{"formula": "clean Ge(100)-p(2×2) with buckled dimers", "case": "Se atom (in HSe; bonded to H, and to Ge of the surface) of reacted H2Se (split into HSe (on Ge) and H (on Ge)), coverage 0.78 × 10¹⁴ cm⁻²", "xc": "PBEsol ΔSCF on r2SCAN+rVV10 geometries", "remark": "its lab check passed, but had no case like this; its calibration, in a metal, may not carry over; other products may be lower", "Se 3d5/2 core ionization energy (relative to the vacuum level of the surface with no adsorbate, calibrated using one experimental peak) [eV]": 58.80}